Calculated properties

Calculations on Al5InP4As2 in Cm with DFT (PBE) yield a formation energy of -0.53 eV/atom.

With rev-vdW-DF2, we obtain for Pb2Sn2TeSe3 in I4/mmm (remark: doubtful: it includes the strain energy of another functional's geometry) a formation energy of -0.43 eV/atom.

With DFT (PBEsol), we obtain for fluorite-type Al2Cu a formation energy of -0.18 eV/atom. When Al2Cu (θ, I4/mcm) is measured, the formation enthalpy is -40.2 kJ/mol.

With DFT (PBEsol), we obtain for TaNbP2 in No. 8 a formation energy of -1.07 eV/atom.